DFT results

C7H4AsF7N4S3 in P-1 by r2SCAN+rVV10 → average Bader volume per C atom 10.2 Å^3, average Bader volume per H atom 6.1 Å^3, average Bader volume per As atom 5.0 Å^3, average Bader volume per N atom 15.5 Å^3, average Bader volume per S atom 17.1 Å^3, average Bader volume per F atom 14.8 Å^3
BaMnP2O7 in #2 by r2SCAN+U → average Bader volume per Ba atom 23.7 Å^3, average Bader volume per Mn atom 11.1 Å^3, average Bader volume per P atom 2.8 Å^3, average Bader volume per O atom 15.1 Å^3
MnRhIrGa in #216 by r2SCAN → average Bader volume per Mn atom 9.5 Å^3, average Bader volume per Rh atom 16.0 Å^3, average Bader volume per Ir atom 18.9 Å^3, average Bader volume per Ga atom 10.6 Å^3
CoFe2PaO6 in #7 by r2SCAN+U → average Bader volume per Co atom 9.8 Å^3, average Bader volume per Fe atom 8.4 Å^3, average Bader volume per Pa atom 15.1 Å^3, average Bader volume per O atom 11.8 Å^3
C12H15ClO3S in #5 by r2SCAN+rVV10 → average Bader volume per C atom 9.4 Å^3, average Bader volume per H atom 6.6 Å^3, average Bader volume per O atom 15.6 Å^3, average Bader volume per S atom 16.8 Å^3, average Bader volume per Cl atom 29.4 Å^3
Nb14PtSn in Cmmm by r2SCAN → average Bader volume per Nb atom 17.4 Å^3, average Bader volume per Pt atom 22.8 Å^3, average Bader volume per Sn atom 21.5 Å^3
Cs2LiAmAt6 in #225 by r2SCAN+rVV10 → average Bader volume per Cs atom 44.5 Å^3, average Bader volume per Li atom 4.1 Å^3, average Bader volume per Am atom 22.9 Å^3, average Bader volume per At atom 57.7 Å^3
TiTe2 in #186 by r2SCAN+rVV10 → average Bader volume per Ti atom 10.9 Å^3, average Bader volume per Te atom 36.3 Å^3
Ba3Ga3As5 in #167 by r2SCAN+rVV10 → average Bader volume per Ba atom 29.1 Å^3, average Bader volume per Ga atom 16.4 Å^3, average Bader volume per As atom 36.1 Å^3
Nd6Pd13Zn4 in Im-3m by r2SCAN → average Bader volume per Nd atom 19.4 Å^3, average Bader volume per Pd atom 20.4 Å^3, average Bader volume per Zn atom 15.6 Å^3
ZnCr2Se2S2 in #216 by r2SCAN → average Bader volume per Zn atom 14.1 Å^3, average Bader volume per Cr atom 10.1 Å^3, average Bader volume per Se atom 26.1 Å^3, average Bader volume per S atom 24.1 Å^3
BiScIn2S6 in #11 by r2SCAN+rVV10 → average Bader volume per Bi atom 22.7 Å^3, average Bader volume per Sc atom 10.6 Å^3, average Bader volume per In atom 15.1 Å^3, average Bader volume per S atom 28.6 Å^3
SmRhSn in #189 by r2SCAN → average Bader volume per Sm atom 18.3 Å^3, average Bader volume per Rh atom 23.3 Å^3, average Bader volume per Sn atom 23.4 Å^3
NiMnVS4 in #74 by r2SCAN → average Bader volume per Ni atom 12.6 Å^3, average Bader volume per Mn atom 9.7 Å^3, average Bader volume per V atom 9.3 Å^3, average Bader volume per S atom 21.5 Å^3
Cs4Pd(PO4)2 in #2 by r2SCAN → average Bader volume per Cs atom 36.7 Å^3, average Bader volume per Pd atom 21.7 Å^3, average Bader volume per P atom 3.0 Å^3, average Bader volume per O atom 17.7 Å^3
CaNiSi4O10 in #3 by r2SCAN+U → average Bader volume per Ca atom 12.0 Å^3, average Bader volume per Ni atom 13.2 Å^3, average Bader volume per Si atom 2.7 Å^3, average Bader volume per O atom 16.7 Å^3
LiW6CCl18 in #1 by r2SCAN+U → average Bader volume per Li atom 4.2 Å^3, average Bader volume per W atom 13.0 Å^3, average Bader volume per C atom 11.3 Å^3, average Bader volume per Cl atom 28.2 Å^3
Mg8PdGa2 in #12 by r2SCAN → average Bader volume per Mg atom 8.1 Å^3, average Bader volume per Pd atom 55.2 Å^3, average Bader volume per Ga atom 48.3 Å^3
La5MgAl4 in #123 by r2SCAN → average Bader volume per La atom 26.6 Å^3, average Bader volume per Mg atom 28.6 Å^3, average Bader volume per Al atom 30.9 Å^3
MnGa2TeO8 in #65 by r2SCAN+U → average Bader volume per Mn atom 6.8 Å^3, average Bader volume per Ga atom 6.9 Å^3, average Bader volume per Te atom 8.4 Å^3, average Bader volume per O atom 11.7 Å^3
Hf3C2P in #194 by r2SCAN → average Bader volume per Hf atom 11.8 Å^3, average Bader volume per C atom 14.6 Å^3, average Bader volume per P atom 21.0 Å^3
Pb2GeF8 in C2/m by r2SCAN → average Bader volume per Pb atom 21.4 Å^3, average Bader volume per Ge atom 5.5 Å^3, average Bader volume per F atom 15.2 Å^3
Y3Ga5ZrO14 in P321 by r2SCAN → average Bader volume per Y atom 13.0 Å^3, average Bader volume per Ga atom 8.2 Å^3, average Bader volume per Zr atom 9.9 Å^3, average Bader volume per O atom 13.8 Å^3
La4Ni3O10 in #139 by r2SCAN+U → average Bader volume per La atom 17.6 Å^3, average Bader volume per Ni atom 7.2 Å^3, average Bader volume per O atom 11.5 Å^3